hexagonal GaN, F<sub>i</sub>–Mn<sub>Ga</sub>, charge +1, spin 1, about Cs symmetry, nucleus: Ga with 4 N at 1.93 to 1.98 Å, 3.23 Å from the atom with the most spin, mean of 2 alike | r2SCAN on HSE06 geometries (remark: may be spin-contaminated; the isotropic part lacks core polarization; in a test radical the isotropic part was over 25% off the all-electron value) | A<sub>iso</sub>(⁶⁹Ga): 30.8 MHz | dipolar hyperfine coupling T(⁶⁹Ga) (A∥ = A<sub>iso</sub> + 2T): 0.99 MHz